antipolar orthorhombic Pbca ZrO2 with cation fractions of 3.12% barium and 3.12% tungsten (no applied stress, one SQS realization with cell contents Zr30BaWO64) was studied in DFT (r2SCAN) (remark: not checked against measurements), where its shortest lattice parameter of the pseudocubic cell equals 5.067 angstrom, its intermediate pseudo-cubic cell parameter equals 5.120 angstrom and its max(apc, bpc, cpc) equals 5.283 angstrom.
ZrO2:Mg,W (6.25 and 6.25 cat%, respectively) in the monoclinic P21/c phase (no applied stress, one SQS realization with cell contents Zr28Mg2W2O64) was studied in DFT (PBEsol) (remark: not checked against measurements), where its shortest lattice parameter of the pseudocubic cell equals 5.110 angstrom, its intermediate pseudo-cubic cell parameter equals 5.186 angstrom and its max(apc, bpc, cpc) equals 5.279 angstrom.
Within DFT (LDA), polar orthorhombic (Pca21) HfO2 with Be on 3.12% of the cation sites and compensating vacancies on 1.56% of the O sites (clamped to the polar phase's (001) plane at +2% biaxial strain, in its own lowest orientation, one quasi-random Hf31BeO63 cell) (remark: not checked against measurements) is found to have a shortest lattice parameter of the pseudocubic cell of 4.918 angstrom, an intermediate pseudo-cubic cell parameter of 5.092 angstrom and a max(apc, bpc, cpc) of 5.286 angstrom.
Hf0.5Zr0.5O2:Sr,W (3.12 and 3.12 cat%, respectively) in the monoclinic P21/c phase (no applied stress, one SQS realization with cell contents Hf15Zr15SrWO64) was studied in DFT (r2SCAN) (remark: not checked against measurements), where its shortest lattice parameter of the pseudocubic cell equals 5.148 angstrom, its intermediate pseudo-cubic cell parameter equals 5.215 angstrom and its max(apc, bpc, cpc) equals 5.314 angstrom.
t-Hf0.5Zr0.5O2:Zn (P42/nmc) with 3.12% Zn on the cation sublattice and 1.56% charge-compensating V_O on the O sublattice (εxx = εyy = +2% referred to the polar phase's (111) plane, this phase's own lowest-energy orientation, one SQS realization, Zr16Hf15ZnO63) was studied in DFT (PBEsol) (remark: not checked against measurements; the tetragonal cell is distorted, and is tetragonal only on average), where its shortest lattice parameter of the pseudocubic cell equals 5.080 angstrom, its intermediate pseudo-cubic cell parameter equals 5.102 angstrom and its max(apc, bpc, cpc) equals 5.200 angstrom.
antipolar orthorhombic Pbca Hf0.5Zr0.5O2 with cation fractions of 12.5% aluminum and 6.25% tungsten (no applied stress, one SQS realization with cell contents Hf13Zr13Al4W2O64) was studied in r2SCAN+rVV10 (remark: not checked against measurements), where its shortest lattice parameter of the pseudocubic cell equals 4.962 angstrom, its intermediate pseudo-cubic cell parameter equals 5.021 angstrom and its max(apc, bpc, cpc) equals 5.187 angstrom.
scandium and hydrogen co-doped monoclinic ZrO2 (P21/c) with cation-site and anion-site dopant fractions of 6.25% and 3.12% respectively (no applied stress, one SQS realization with cell contents Zr30Sc2O62H2) was studied in DFT (PBEsol) (remark: not checked against measurements), where its shortest lattice parameter of the pseudocubic cell equals 5.131 angstrom, its intermediate pseudo-cubic cell parameter equals 5.193 angstrom and its max(apc, bpc, cpc) equals 5.296 angstrom.
Within DFT (r2SCAN), Ca/Nb co-doped orthorhombic Pbcn HfO2 with 3.12% Ca and 6.25% Nb on the cation sites (no applied stress, one SQS realization with cell contents Hf29Nb2CaO64) (remark: not checked against measurements) is found to have a shortest lattice parameter of the pseudocubic cell of 4.906 angstrom, an intermediate pseudo-cubic cell parameter of 5.222 angstrom and a max(apc, bpc, cpc) of 5.747 angstrom.